Computed values

Formula	System	Method	Remark	Mean length of the stretching bonds [Å]
α-cristobalite SiO2(101) with 4.9 single silanols per nm²	band of the O-H stretch of OH bonded to Ge (one mode per cell) at the reacting site after the step Ge-O-H* + HfCl4 → Ge-O-HfCl3* + HCl (earlier: GeCl4 binds at O-H and loses Cl as HCl, then H2O replaces the grafted group's Cl with OH, releasing HCl (three times)), 1.6 nm² cell	GGA-PBEsol	the product may have lower forms	0.977